formula; space group; system; method; formation energy E_f [eV]
Ga2Al2GeO8; C2/m; neutral O vacancy (next to 1 Ga and 2 Ge), 26-atom cell, from the pure elements; DFT (PBEsol); 4.48
wurtzite MgSe; P63mc; neutral Mg interstitial, 36-atom cell, Mg-rich; DFT (PBEsol); 2.51
Li8PbO6; R-3; neutral Li interstitial, 30-atom cell, from the pure elements; DFT (PBEsol); -0.11
In2GaAlS6; R3; neutral point defect Al_In (site 2 of 2), 30-atom supercell, referenced to the pure elements; DFT (PBEsol); -1.07
Th2AlH4; I4/mcm; neutral point defect V_Al, 42-atom supercell, referenced to the pure elements; MACE-MPA-0 (machine-learned potential); 1.39
Ga3AlP3As; R3m; neutral point defect P_As, 32-atom supercell, referenced to the pure elements; DFT (PBEsol); -0.25
rhombohedral BiFeO3; R3c; neutral Fe vacancy, 30-atom cell, from the pure elements; DFT (PBE); 3.04
Al4Se3S; P3m1; neutral Se vacancy (site 1 of 3), 32-atom cell, from the pure elements; r2SCAN+D3(BJ); 3.69